Computed values

## Pd_6 cluster on 1L-MoTe2, lowest form found, unreacted with the surface
r2SCAN+rVV10 results
remark: this method missed its lab check; rests on an intact structure that is metastable against reacting with the surface
fragmentation energy into adsorbed clusters of 4 and 2 atoms: 0.96 eV
fragmentation energy into adsorbed clusters of 3 and 3 atoms: 0.75 eV

## cluster of 6 W atoms on the bare (010) surface of α-MoO3, lowest form found, unreacted with the surface
rev-vdW-DF2 results
remark: the same calculation in r2SCAN+rVV10 missed its lab check; may include a change of the surface itself; an atom lies within the surface; includes a change of depth between the clusters; a larger cell may hold a lower, longer shape; rests on an intact structure that is metastable against reacting with the surface
fragmentation energy into adsorbed clusters of 4 and 2 atoms: -1.95 eV